[PET-OMAD-S (machine-learned potential)] cubic Sr3CaTe4 (space group Pm-3m, #221): formation energy per atom = -1.71 eV atom⁻¹
[GGA-PBEsol] tetragonal ZrTi2C3 (space group I4/mmm, #139): 300 K lattice-scattering resistivity in the basal plane = 22.77 μΩ-cm, phonon contribution to the c-axis resistivity at room temperature = 19.20 μΩ-cm, λe-ph = 0.195, conduction-electron mean free path at room temperature = 18.47 nm
[GGA-PBEsol] LiGa3 (space group Pm-3m): elastic stiffness coefficient c44 = 20.18 GPa, ν (Hill average) = 0.314, longitudinal wave speed cL in a polycrystal = 3.896 km s⁻¹, transverse elastic wave velocity in the polycrystal = 2.031 km s⁻¹, Debye temperature from elastic wave velocities = 268.9 K
[PET-OMAD-S (machine-learned potential)] HfNbC2 (space group P-6m2): bulk modulus = 233 GPa
[LDA] cubic Hg2Ge (space group Fm-3m, #225): density of states N(E) averaged over approximately EF ± 0.2 eV = 0.376 states/eV per atom, mean Fermi velocity ⟨vF⟩ = 9.479 10⁵ m/s
[LDA] tetragonal GaAl2BN4 (space group I-42m, #121), +1.6% equibiaxial strain in (100): reciprocal of the direction-averaged inverse hole effective mass = 0.603 mₑ
[GGA-PBEsol] cubic Ti3CdN (space group Pm-3m, #221): density of states N(E) averaged over approximately EF ± 0.2 eV = 0.816 states/eV per atom, isotropic shear modulus μ (Hill approximation) = 88.83 GPa, VRH Young's modulus = 227.0 GPa, elastic stiffness coefficient c11 = 298.6 GPa, elastic stiffness coefficient c12 = 105.8 GPa, elastic stiffness coefficient c44 = 84.12 GPa
[GGA-PBEsol] GaB2As2Sb (space group I-4m2): theoretical density = 5.606 g cm⁻³, mean nearest-neighbour distance = 2.213 angstrom, unit cell dimension a = 3.675 angstrom, c-axis length = 15.92 angstrom, ⟨d⟩ from the B site to its 4 NNs = 2.210 angstrom
[r²SCAN] hexagonal close-packed lanthanum, -0.75% equibiaxial strain in (10-10): density of states N(E) averaged over approximately EF ± 0.2 eV = 1.751 states/eV per atom, ħω_p (directional average) = 4.937 eV, ρ0λ averaged over transport directions = 9.431 10⁻¹⁶ Ω m², total energy per atom referenced to zero strain = 0.606 meV/atom, average in-plane stress (tensile positive) = -0.379 GPa
[r²SCAN] AlB2-type titanium diboride, -3% equibiaxial strain in (0001): calculated band gap = 0.00 eV; vs measured: unstrained TiB2 (P6/mmm): band gap = 0 eV (a metal, no gap)
[r²SCAN] cubic TaW2Nb (space group F-43m, #216): room-temperature resistivity = 7.1 μΩ-cm
[mBJ] tetragonal Sc2GaN3 (space group I4/mmm, #139), uniaxially strained by -4.5% along [001], zero transverse strain: reciprocal of the direction-averaged inverse hole effective mass = 0.439 mₑ